Simulation summary

Q: What does SevenNet-l3i5 (machine-learned potential) give for Rb2Ga2SeTe3 (space group C2)?
A: The VRH shear modulus G is 6.79 GPa, the Hill-averaged Young's modulus is 17.99 GPa, the Voigt-Reuss-Hill Poisson ratio ν_VRH is 0.325, the vL (polycrystal) is 2.479 km/s, the S-wave velocity of the polycrystalline material is 1.262 km/s and the Debye temperature from elastic wave velocities is 125.7 K.